DFT results

Q: What does r2SCAN give for W3Se4 (R-3)?
A: The volume per atom is 22 A^3/atom.

Q: What does r2SCAN give for Co4Cu3 (I4/mmm) (-3% strain applied along the [100] axis)?
A: The magnetic moment is 1.0 μ_B/atom.

Q: What does MACE-MPA-0 (machine-learned potential) give for SrZnGa2 (Cmcm) (remark: without LO-TO splitting)?
A: The maximum zone-center phonon frequency (no LO-TO splitting) is 177 cm⁻¹.

Q: What does PBEsol+DMFT give for Ir3Co4Rh (P4mm) (pressurized to 4.5 GPa)?
A: The highest long-lived on-site d-electron moment in the paramagnetic (PM) phase is 1.220 Bohr magnetons, the largest equal-time local magnetic moment of any d shell is 1.733 Bohr magnetons and the quasiparticle mass enhancement 1/Z is 2.419.

Q: What does r2SCAN give for Ca3Au2Zn2Sb4 (P-3m1) (-2.4% (0001) biaxial strain)?
A: The length of lattice vector a is 4.478 Å, the unit-cell parameter c is 15.88 Å, the calculated density is 6.817 g/cm³, the mean nearest-neighbour distance is 2.805 Å, the shortest Sb–neighbor distance in the first coordination shell is 2.616 Å and the longest center-to-vertex distance in the Sb coordination polyhedron is 2.788 Å.

Q: What does PBEsol give for Fe6InSb (P4/mmm) (+3.6% (001) biaxial strain)?
A: The length of lattice vector a is 3.875 Å, the unit-cell parameter c is 7.082 Å, the calculated density is 8.927 g/cm³, the mean nearest-neighbour distance is 2.620 Å, the shortest Fe–neighbor distance in the first coordination shell is 2.616 Å and the longest center-to-vertex distance in the Fe coordination polyhedron is 2.740 Å.

Task: estimate the PBEsol+SOC result for CuCoP2O7 (C2).
Answer: calculated energy gap 0.0 eV

Q: What does rSCAN give for HgP2 (R3m) (remark: doubtful: it includes the strain energy of another functional's geometry)?
A: The formation energy is 0.0 eV/atom.